DFT (PBEsol) gives TaNbIr2 in P4/mmm, tetragonal (+1.6% biaxial strain in the (001) plane, other dimensions held) an average nearest-neighbor distance of 2.803 Å, a shortest Ta nearest-neighbour distance of 2.798 Å and a maximum distance from Ta to its first-shell neighbors of 2.893 Å.